{"formula": "(0001) surface of α-Al2O3, hydroxylated with 15.3 bridging OH per nm²", "case": "reaction O-H* + AlHMe2 → O-AlMe2* + H2 (first ligand exchange), 1.37 nm² surface cell", "xc": "RPBE//r2SCAN+rVV10", "remark": "not checked against measurements", "adsorption energy before reaction (negative if bound) [eV]": -0.73, "reaction energy (from the separated reactants to the separated products, at the best site found) [eV]": -1.43}
{"formula": "α-cristobalite SiO2(101) with a single-silanol density of 4.9 nm⁻²", "case": "reaction O-Ge(OEt)3* + Te(SiMe3)2 → O-Ge(OEt)2(Te(SiMe3))* + SiMe3(OEt) (ligand swap with a co-reactant; following O-H* + Ge(OEt)4 → O-Ge(OEt)3* + EtOH; the grafted Ge is bonded to one O of the surface), 1.63 nm² surface cell", "xc": "RPBE//r2SCAN+rVV10", "remark": "not checked against measurements", "adsorption energy before reaction (negative if bound) [eV]": 0.54, "reaction energy (from the separated reactants to the separated products) [eV]": -0.71, "reaction energy (from the separated reactants to the separated products, at the best site found) [eV]": -0.76, "reaction energy (from the separated reactants to the adsorbed products, before desorption) [eV]": -0.16, "desorption energy of the gaseous product [eV]": -0.55}
{"formula": "β-Si3N4(0001) with respective NH2 and NH surface densities of 6.0 and 6.0 nm⁻²", "case": "reaction N-SiI3* + NH3 → N-SiI2(NH2)* + HI (co-reactant's ligand exchange; following N-H* + SiI4 → N-SiI3* + HI; the grafted Si is bonded to one NH of the surface), 1.50 nm² surface cell", "xc": "RPBE//r2SCAN+rVV10", "remark": "not checked against measurements", "adsorption energy before reaction (negative if bound) [eV]": 0.09, "reaction energy (from the separated reactants to the separated products) [eV]": 0.11, "reaction energy (from the separated reactants to the separated products, at the best site found) [eV]": -0.02, "reaction energy (from the separated reactants to the adsorbed products, before desorption) [eV]": 0.14, "desorption energy of the gaseous product [eV]": -0.02}
{"formula": "clean Si(100) p(2×2) with buckled dimers", "case": "reaction SiH(NMe2)3 → SiH(NMe2)2* + NMe2* (dissociative adsorption), 1.18 nm² surface cell", "xc": "rev-vdW-DF2//r2SCAN+rVV10", "remark": "not checked against measurements", "adsorption energy before reaction (negative if bound) [eV]": -2.04, "reaction energy (from the separated reactants to the product, at the best site found) [eV]": -3.00}
{"formula": "LiF(100)", "case": "ligand transfer F* + SnCl4 → Cl* + SnFCl3, which hands Cl to a top Li atom (originally bonded to 5 F), 1.18 nm² cell", "xc": "RPBE//r2SCAN+rVV10", "remark": "not checked against measurements", "adsorption energy before reaction (negative if bound) [eV]": 0.41, "reaction energy (from the separated reactants to the separated products) [eV]": 0.75}
{"formula": "clean AlAs(110) surface", "case": "reaction Zn(C2H5)2(g) → ZnC2H5* + C2H5* (dissociative adsorption; ZnC2H5 goes to the As atom and C2H5 to the Al atom) at two bonded surface atoms (bare Al and bare As), 1.36 nm² surface cell", "xc": "r2SCAN+rVV10", "remark": "not checked against measurements", "adsorption energy before reaction (negative if bound) [eV]": -1.40, "reaction energy (from the separated reactants to the product) [eV]": -1.78}
{"formula": "Ge(111) with a single hydrogen atom chemisorbed on each first-layer germanium atom", "case": "etch step (*Ge)GeH3 + HCl(g) → *GeH + GeH3Cl(g) (HCl breaking the last Ge-Ge back bond), 1.25 nm² supercell", "xc": "rev-vdW-DF2//r2SCAN+rVV10", "remark": "not checked against measurements", "adsorption energy before reaction (negative if bound) [eV]": -0.12, "reaction energy (from the separated reactants to the separated products) [eV]": -0.02, "reaction energy (from the separated reactants to the adsorbed products, before desorption) [eV]": -0.23, "desorption energy of the gaseous product [eV]": 0.21}
{"formula": "hydroxylated m-HfO2(-111) (2.3 terminal OH nm⁻², 2.3 bridging OH nm⁻²)", "case": "reaction OH* + H2O2 → OOH* + H2O (surface group's replacement), 1.31 nm² surface cell", "xc": "HSE06-D3(BJ)//r2SCAN+rVV10", "remark": "not checked against measurements; includes a rearrangement of the surface; the reference surface relaxed to a lower form; the surface rearranged as it relaxed", "adsorption energy before reaction (negative if bound) [eV]": -1.52}
{"formula": "H-precovered GaN(0001), reaction site excepted", "case": "reaction N2H4(g) + C2H5* → N2H3* + C2H6(g) (exchange with a surface group; the molecule's H atom bonds to the surface group's C atom, and the rest of the molecule stays on the surface) at a surface Ga atom, three out of four top-layer atoms carry H, as does an Ga next to the site, 1.05 nm² simulation cell", "xc": "rev-vdW-DF2//r2SCAN+rVV10", "remark": "not checked against measurements", "adsorption energy before reaction (negative if bound) [eV]": -1.73, "reaction energy (from the separated reactants to the separated products) [eV]": -0.64, "reaction energy (from the separated reactants to the adsorbed products, before desorption) [eV]": -0.64, "desorption energy of the gaseous product [eV]": 0.00}
{"formula": "bare Co(0001)", "case": "reaction O2 → O* + O* (dissociative adsorption), 0.84 nm² cell", "xc": "rev-vdW-DF2//r2SCAN+rVV10", "remark": "not checked against measurements", "adsorption energy before reaction (negative if bound) [eV]": -1.92, "reaction energy (from the separated reactants to the product) [eV]": -5.17}
{"formula": "bare TiN(100) facet", "case": "reaction Zr(NEtMe)4 → Zr(NEtMe)3* + NEtMe* (dissociative adsorption), surface cell area 1.16 nm²", "xc": "rev-vdW-DF2//r2SCAN+rVV10", "remark": "not checked against measurements", "adsorption energy before reaction (negative if bound) [eV]": -2.48, "reaction energy (from the separated reactants to the product) [eV]": -1.96, "reaction energy (from the separated reactants to the product, at the best site found) [eV]": -2.31}
{"formula": "dimerized Si0.5Ge0.5(100)-2×1 with one H adsorbed at each end of every dimer", "case": "reaction Si-H* + InMe3 → Si-InMe2* + CH4 (ligand exchange on a hydrogen-ended surface), surface cell area 1.22 nm²", "xc": "ωB97M-V//r2SCAN+rVV10 with a CCSD(T) cluster correction", "remark": "not checked against measurements; one random arrangement of the alloy", "adsorption energy before reaction (negative if bound) [eV]": -0.59, "reaction energy (from the separated reactants to the separated products) [eV]": -1.24, "reaction energy (from the separated reactants to the adsorbed products, before desorption) [eV]": -1.40, "desorption energy of the gaseous product [eV]": 0.16}
{"formula": "β-ZrF4(100) surface", "case": "ligand transfer F* + HCOOH → HCOO* + HF, which hands HCOO to a top Zr atom (originally bonded to 6 F), surface unit cell of 1.54 nm²", "xc": "r2SCAN+rVV10", "remark": "not checked against measurements", "adsorption energy before reaction (negative if bound) [eV]": -1.58, "reaction energy (from the separated reactants to the adsorbed products, before desorption) [eV]": -0.34, "reaction energy (from the separated reactants to the separated products, in the surface's lowest form found) [eV]": -0.51}
{"formula": "bare tetragonal W2N(001), of the β-Mo2N type", "case": "etch step HF(g) → F (on 1 W) + H (on 1 N) (HF splitting its H-F bond, starting over W and N), surface unit cell of 1.46 nm²", "xc": "RPBE//r2SCAN+rVV10", "remark": "not checked against measurements; its electronic state is in doubt; the surface is metastable, as it has a lower form", "adsorption energy before reaction (negative if bound) [eV]": -0.10, "reaction energy (from the separated reactants to the product) [eV]": -1.29}
{"formula": "InAs (110) surface, no adsorbates", "case": "etch step *InCl2 + Cl2(g) → *InCl2-Cl + Cl (on 1 As) (Cl2 splitting its Cl-Cl bond; once the site has reacted with 2 Cl2), surface unit cell of 1.57 nm²", "xc": "rev-vdW-DF2//r2SCAN+rVV10", "remark": "not checked against measurements", "adsorption energy before reaction (negative if bound) [eV]": -0.66, "energy of the same dissociation (from the separated reactants to its lowest product found, which may be bonded otherwise than in the equation) [eV]": -2.29}
{"formula": "diamond(100)-(2×1), with one H on each dimer atom", "case": "etch step (*C)2(*CH)CH + HCl(g) → (*C)(*CH)CHCl + *CH (HCl breaking the C-C back bond), 1.01 nm² cell", "xc": "HSE06-D3(BJ)//r2SCAN+rVV10 with a ωB97M-V cluster correction", "remark": "not checked against measurements", "adsorption energy before reaction (negative if bound) [eV]": -0.13, "reaction energy (from the separated reactants to the product) [eV]": 3.44}